Simulation summary

With r²SCAN, we obtain for Ag(Ti) in rutile TiO₂ (charge +1) (remark: such values missed their lab check; metastable, as the same atoms form a lower defect) an O 1s core-electron binding energy shift ΔCEBE referenced to defect-free bulk (initial-state model, mean of 6 atoms at a distance of 2.0 Å from the defect centre) of 0.63 eV, an O 1s core-electron binding energy shift ΔCEBE referenced to defect-free bulk (initial-state model, mean of 4 atoms at a distance of 3.5 Å from the defect centre) of 0.00 eV, an O 1s core-electron binding energy shift ΔCEBE referenced to defect-free bulk (initial-state model, mean of 3 atoms at a distance of 3.6 Å from the defect centre) of 0.01 eV and an O 1s core-electron binding energy shift ΔCEBE referenced to defect-free bulk (initial-state model, mean of 2 atoms at a distance of 4.1 Å from the defect centre) of -0.09 eV.
Calculations on brittle cleavage parallel to the (101) crystallographic plane of HfO₂ (#14) (baddeleyite structure, axes a < b < c, β = 100°, cut between atomic planes 1.10 Å apart, with O outermost on both sides) with r2SCAN+rVV10 on r2SCAN geometries (remark: not checked against measurements) yield a relaxed work of separation W_sep in the 1×1 surface cell (both surfaces combined) of 4.23 J/m², an unrelaxed work of separation (both surfaces combined) of 5.99 J/m² and a critical stress σc for rigid cleavage, estimated at the r²SCAN peak-stress opening of 39.9 GPa.
With GGA-PBEsol, we obtain for W-site Ru at an edge dislocation with b ∥ ⟨100⟩ in W (#229) (Burgers vector ⟨100⟩, line along ⟨011⟩, glide plane (011), one defect per 8.9 Å of line) a shortest bond length of Ru at the dislocation core of 2.54 Å, a Löwdin charge on Ru at the dislocation core of 0.14 e, a distance from the dislocation core center to the most stable site of 1.7 Å and an excess Voronoi volume of its most stable site in the clean dislocation core of -5.7 %.
With HSE, we obtain for S on O's site next to a vacancy of O in β-Ga2O3 (C2/m) (charge +1, spin 1/2, on the O site with 3 Ga at a mean 1.91 Å and the O site with 3 Ga at a mean 1.91 Å, about C1 symmetry, nucleus: O with 3 Ga at 1.84 to 1.95 Å, 1.86 Å from the atom with the most spin) (remark: this charge is never the stable one) a PAW-sphere p spin population of the atom of 0.052 electrons.
With TASK, we obtain for a near-interface Si dangling bond (back-bonds to 2 Si, 1 O) with its Si replaced by Sb, HfO₂ on Si(001) (0.6 Å into the Si from interface 2, the lower (001) face of Si against HfO2) (remark: one site in one model; a metastable level in HSE06; the same calculation in HSE06 missed its lab check) a thermodynamic charge-state transition energy (0/-1) from the top of the silicon valence band of 0.86 eV and a thermodynamic charge-state transition energy (-1/-2) from the top of the silicon valence band of 0.98 eV.
With LAK with a full core hole on r2SCAN geometries, we obtain for an O atom (neighbours Ga at 1.81 Å (which has 4 O), Ga at 1.93 Å (5 O), Ga at 1.95 Å (5 O)) in amorphous GaZnO_x (Ga/Zn = 5/1) (defect-free, quenched sample 2, 1 eV broadening, energy scale calibrated to ZnO's measured peak) (remark: such values missed their lab check; a learned potential made the glass) a photon energy at which the O K-edge absorption cross section first reaches 0.25 Mb of 532.77 eV, an O K-edge XAS centroid (528–548 eV) of 538.98 eV, a 1st peak energy in O K-XANES (of 4 peaks) of 534.6 eV, an O K-edge XAS peak position (peak 2 of 4) of 537.9 eV, an O K-edge XANES peak position (peak 3 of 4) of 540.9 eV and a location of the 4th of 4 maxima in the O K-edge absorption cross-section of 546.6 eV.
With r2SCAN+rVV10, we obtain for the etch step (*Ge)(*GeH)(*Si)Si(OH) + HF(g) + H2O(g) → (*Ge)(*Si)SiF(OH) + *GeH2 + H2O(g) (HF breaking the Si-Ge dimer bond, with H2O as the proton's relay) on (100) surface of Si₀.₅Ge₀.₅ whose dimers each carry OH on silicon and H on germanium, on alternate sides of the row (at the Si that starts bonded to O at 1.66, Si at 2.36, Ge at 2.40 and Ge at 2.46 Å, whose 2.46 Å bond breaks, 1.22 nm² cell) (remark: its k-points omit Γ, so the gap may be too wide; one random arrangement of the alloy) a highest occupied level of the slab relative to the vacuum level before reaction of -4.73 eV, a vacuum-aligned LUMO level of the starting slab of -3.24 eV, a vacuum-aligned highest occupied level of the product slab, free of gaseous products of -4.82 eV and a bottom of the slab's unoccupied states relative to vacuum at the end of the step, with any evolved gas removed of -3.26 eV.
Calculations on a freestanding 2.93-nm-thick (100)-oriented thin film of HfN (#225) (13 atomic layers) with PBEsol on rescaled r2SCAN geometries (remark: not checked against measurements) yield an E − E_bulk per atom at 0 K of 0.083 eV atom⁻¹ and an excess energy per unit nominal surface area at 0 K of 1.72 J/m².
With r²SCAN, we obtain for the (O(As) + O(As)) complex in ZB GaAs (charge +2, C2v symmetry, local vibrational mode: the 4th highest of 6, shared by the defect's O and O) a ¹⁶O → ¹⁸O isotope shift of the harmonic frequency (both defect O atoms substituted) of -20.6 cm^-1.
With r²SCAN, we obtain for interfacial W replacing Cu in the CSL-matched θ-CuAl₂/TiN (001)/(001) interface with Al-terminated θ-CuAl₂ (substituting for Cu 2.2 Å from the interface plane, one solute atom per 0.72 nm², matched at 1:4 surface cells, rotated by 0°, TiN strained by 0.3% and 0.3%) (remark: not checked against measurements; an idealized interface, with no sites tried inside the TiN) a ΔE_seg from a substitutional site in bulk CuAl₂ (negative = attractive) of -0.90 eV.
With DFT-LDA, we obtain for a bilayer of BiTeI (Te-Bi-I from the bottom) on BiTeI (I-Bi-Te from the bottom) in AcB CaB stacking (sites lettered from the bottom, anions in capitals) (remark: not checked against measurements) a van der Waals gap (distance between facing atomic planes) of 2.869 Å, a change in electrostatic potential from the bottom vacuum to the top vacuum of -62.2 mV, a rigid-layer shear (C) mode frequency of 16.2 cm^-1, a rigid-layer breathing mode frequency of 26.3 cm^-1 and an average electrostatic potential at the top-layer atoms relative to the bottom-layer atoms of -57.4 mV.
Calculations on an H atom (of a hydroxyl; nearest O at 0.969 and 2.46 Å; its O has Ga at 2.02 Å (which has 5 O), Ga at 2.04 Å (6 O), Ga at 2.23 Å (5 O)) at interstitial H (charge -1; as a hydroxyl; nearest metals Ga at 2.4 Å, Ga at 2.5 Å, In at 2.6 Å, Ga at 2.7 Å and In at 2.9 Å) in amorphous 2:3:1 indium-gallium-zinc oxide with r²SCAN (remark: such values missed their lab check, which had only other elements; a learned potential made the glass; it may ionize in a larger cell; metals trap two of the electrons, and in HSE06 such forms are almost never as stable as charge +1) yield a ²H quadrupolar coupling constant (C_Q) of 0.286 MHz and a η (EFG) of 0.08.
With HSE, we obtain for an O vacancy holding one H in amorphous In-W oxide (In:W = 5:1) (mean over sites) (remark: a learned potential made the glass; not checked against measurements; leaves out levels buried in the valence band, so may be too shallow; some of its traps are shallow in r2SCAN, and may ionise in a larger cell) an occupied defect Kohn–Sham eigenvalue relative to the CBM, charge -1 of -1.19 eV.
With PBEsol + dilute-defect thermodynamics, we obtain for one extra Hf atom in Al₃Hf (#139) (having taken the site of one Al, which it pushed off, D022 structure) (remark: not checked against measurements; may not be converged with the cell's size) an E_f,eff (low T, stoichiometric composition) of 2.20 eV.
With r²SCAN, we obtain for an O atom (bonded to 2 Ga and 1 Zn; 3.35 Å from the defect) at an O vacancy (charge +2; the missing O was bonded to 1 In, 2 Ga and 1 Zn; nearest metals In at 2.2 Å, Ga at 2.3 Å, Ga at 2.3 Å, Zn at 2.4 Å and Ga at 3.2 Å) in amorphous In-Ga-Zn oxide (In:Ga:Zn = 1:2:1) (remark: not checked against measurements; a learned potential made the glass; includes a lasting rearrangement of the glass; without the cell's charged background, about 0.2 eV higher per unit of positive charge; with the core hole its sign may differ) an initial-state O 1s binding energy relative to the average for oxygen in the defect-free film of 0.08 eV and an initial-state O 1s core-level binding energy shift relative to the same atom in the defect-free structure of -0.04 eV.
With RPBE//rev-vdW-DF2, we obtain for the reaction Ru(tmm)(CO)3* → Ru(CH2C(CH)CH2)(CO)3* + H* on Ru(0001) precovered with 7.5 CO per nm² (1.59 nm² cell, tmm: trimethylenemethane) a transition-state energy referenced to the vapor-phase reactant of 1.89 eV and a ΔΔE_TS (covered − clean, each vs. gas phase) of 2.37 eV.
With optB88-vdW//rev-vdW-DF2, we obtain for atomic hydrogen bound to Mo(110) in the presence of 1.7 preadsorbed acac ligands per nm² (1.75 nm² cell, acac: acetylacetonate) (remark: the same calculation in rev-vdW-DF2 missed its lab check on clean surfaces; the search may have missed a lower arrangement of the layer; the clean surface's cell may differ in width) a weakening of adsorption relative to the clean surface (positive if weaker) of -0.07 eV.
With rev-vdW-DF2, we obtain for ScCp2Cl adsorbed on Al/Sc-terminated Al3Sc(111) precovered with 5.4 C2H5 per nm² (2.03 nm² cell) a largest Sc-C bond length inside the adsorbate of 2.50 Å, a longest intra-adsorbate C-C bond length of 1.42 Å and a Sc–Cl bond distance in the adsorbate of 2.41 Å.
With r²SCAN, we obtain for a Zn atom (with a share of the trapped electrons; neighbours O at 2.01, 2.02 and 2.04 Å; nearest metal Zn at 2.45 Å; 3.51 Å from the defect) at interstitial H (charge -1; as a hydroxyl; nearest metals Zn at 2.5 Å, Zn at 2.6 Å, Zn at 2.7 Å, Zn at 2.7 Å and Zn at 2.8 Å) in amorphous InZnO_x (In/Zn = 1/3) (remark: such values missed their lab check; a learned potential made the glass; it may ionize in a larger cell; metals trap two of the electrons, and in HSE06 such forms are almost never as stable as charge +1; includes a lasting rearrangement of the glass) a C_Q (e²qQ/h) of ⁶⁷Zn of 18.7 MHz and a η (EFG) of 0.60.
Calculations on the removal of one surface atom as SiBr(g) on initially unpassivated silicon (111), 2×2 adatom model with rest atoms, after adsorbing 3.9 bromine atoms per nm² (1.53 nm² cell) with HSE06//r2SCAN+rVV10 (remark: not checked against measurements; an upper bound) yield a removal energy of the most easily removed site found, with surface species providing any ligands of 4.21 eV.
Calculations on the reaction MoH2(NH3)Cp2* → MoH2Cp2* + NH3* on Mo/N-terminated β-Mo2N(001) with rev-vdW-DF2 (remark: this method puts whole depositions too far uphill; an adsorbate's ring lies on the surface, and has nearly left its metal; the program warned about an electronic state) yield a surface reaction energy ΔE, each adsorbate in its own cell of -0.74 eV.
Calculations on an O atom (bonded to 3 Ga; 2.89 Å from the defect) at an O vacancy holding one H (charge +1; as H on metal; the missing O was bonded to 2 Ga and 1 Zn; nearest metals Ga at 1.7 Å, Ga at 2.2 Å, Zn at 2.7 Å, Ga at 2.9 Å and Ga at 3.5 Å) in amorphous 1:4:1 indium-gallium-zinc oxide with LAK on r2SCAN geometries (remark: such values missed their lab check; a learned potential made the glass) yield a C_Q (e²qQ/h) of ¹⁷O of 5.87 MHz.
Calculations on the gas-phase formation of WBr₄I and SiH₂BrI from WBr₅ and SiH₂I₂ via ligand exchange with ωB97M-V//ωB97X-D3(BJ) (remark: not checked against measurements; strong spin-orbit coupling is left out) yield an enthalpy of reaction at 298 K of -7.9 kJ/mol, a ΔG of reaction at 100 °C and 1 bar of -10.2 kJ/mol, a ΔG of reaction at 200 °C and 1 bar of -10.6 kJ/mol, a ΔG of reaction at 300 °C and 1 bar of -11.0 kJ/mol and a ΔG of reaction at 400 °C and 1 bar of -11.3 kJ/mol.
Calculations on an O atom (bonded to 3 In; 2.84 Å from the defect) at an O vacancy holding one H (charge -1; as H on metal; the missing O was bonded to 3 In and 1 Ga; nearest metals In at 2.1 Å, In at 2.2 Å, Ga at 2.5 Å, In at 2.7 Å and In at 3.6 Å) in amorphous InGaO_x (In/Ga = 3/1) with HSE06 on r2SCAN geometries (remark: such values missed their lab check; a learned potential made the glass; it may ionize in a larger cell; metals trap two of the electrons, and in HSE06 such forms are almost never as stable as charge +1) yield a C_Q (e²qQ/h) of ¹⁷O of 5.48 MHz.
With r²SCAN, we obtain for an O atom (neighbours Ga at 1.82 Å (which has 4 O), Ga at 1.85 Å (3 O), Zn at 1.90 Å (4 O); 3.31 Å from the defect) at an O vacancy holding one H (charge 0; as H on metal; the missing O was bonded to 3 Ga; nearest metals Ga at 1.9 Å, Ga at 2.0 Å, Ga at 2.4 Å, Zn at 2.9 Å and Zn at 3.4 Å) in amorphous Ga-Zn oxide (Ga:Zn = 1:1) (remark: a learned potential made the glass; it may ionize in a larger cell; this form is never the stable one in HSE06) an atomic s spin population ρs in the PAW sphere of 0.011 electrons and an atomic p spin population (PAW sphere) of 0.032 electrons.
With r2SCAN ΔSCF on r2SCAN+rVV10 geometries, we obtain for an N atom (in a molecule with no bond to the surface; bonded to 2 C and Zr; one of 3 alike) of intact adsorbed ZrCp(NMe2)3 on low-cristobalite SiO₂ (101) facet carrying trimethylsilyloxy groups at 2.4/nm² and OH at 2.4/nm² (coverage 0.61 per nm²) (remark: its lab check passed, but had no case like this; one of several forms of this termination) a binding energy Eb of the nitrogen 1s level with respect to the vacuum level of the surface without adsorbates (calibrated to one measured line) of 402.05 eV.
Calculations on an isolated P adatom on Rh(111) with GGA-PBEsol (remark: not checked against measurements) yield an energy of adsorption from the free atom (negative for stable adsorption) of -6.062 eV.
With r²SCAN, we obtain for a Ga atom (with a share of the trapped electrons; neighbours O at 1.86, 1.88 and 2.03 Å; nearest metal Ga at 2.48 Å; 1.64 Å from the defect) at an O vacancy holding one H (charge -1; as H on metal; the missing O was bonded to 1 In, 2 Ga and 1 Zn; nearest metals Ga at 1.6 Å, Ga at 1.6 Å, Zn at 2.1 Å, In at 2.1 Å and In at 3.7 Å) in amorphous 2:1:1 indium-gallium-zinc oxide (remark: such values missed their lab check; a learned potential made the glass; it may ionize in a larger cell; metals trap two of the electrons, and in HSE06 such forms are almost never as stable as charge +1) a ⁷¹Ga quadrupole coupling C_Q (eQV_zz/h) of -22.6 MHz and a η (EFG) of 0.76.
With HSE06 on r2SCAN+rVV10 geometries, we obtain for TiO₂ (brookite, 8 f.u.) with Pb-for-Ti substitution (×1) and O vacancy (×1) (lowest arrangement found, stress-free) (remark: the same calculation in r2SCAN+rVV10 missed its lab check; the rutile cell is partly reconstructed; these methods wrongly put other TiO2 phases below rutile; the brookite cell's phonons weren't tested) a relative phase energy E − E(rutile) of -36.5 meV per formula unit.
With harmonic transition-state theory on r2SCAN+rVV10//rev-vdW-DF2, we obtain for the splitting of surface-bound NbF₅ into adsorbed NbF₄ and one fluorine adatom on the silicon-terminated (101̄2) face of NbSi₂ precovered with 7.8 chlorine atoms per square nanometer (1.53 nm² cell) (remark: the same calculation in rev-vdW-DF2 missed its lab check on clean surfaces' barriers; the surface itself rearranges; the layer rearranges into a lower form than its reference; the layer has a lower arrangement that the search missed; counts from the reactant's rearranged layer; may be too fast, as any rise to the separated fragments isn't counted) a log10 of the forward rate constant in s⁻¹ at 200 °C of 8.5, a log10 of the forward rate constant in s⁻¹ at 300 °C of 9.0 and a log10 of the forward rate constant in s⁻¹ at 400 °C of 9.4.
With ωB97M-V//ωB97X-D3(BJ), we obtain for the gas-phase addition RuO4 + SiCl(CH3)3 → RuO3(Si(CH3)3(O))Cl (remark: not checked against measurements) an enthalpy of the singlet transition state relative to the separated reactants at 298 K of 140.8 kJ/mol.
With r²SCAN, we obtain for a Ga atom (bonded to 6 O; 3.64 Å from the defect) at interstitial H (charge -1; as a hydroxyl; nearest metals In at 2.4 Å, Ga at 2.6 Å, In at 2.8 Å, Ga at 3.1 Å and Ga at 3.3 Å) in amorphous In-Ga oxide (In:Ga = 1:1) (remark: not checked against measurements; a learned potential made the glass; metals trap two of the electrons, and in HSE06 such forms are almost never as stable as charge +1; without the cell's charged background, about 0.2 eV higher per unit of positive charge; with the core hole its sign may differ) an initial-state Ga 1s binding energy relative to the average for gallium in the defect-free film of -0.34 eV and an initial-state Ga 1s core-level binding energy shift relative to the same atom in the defect-free structure of -0.07 eV.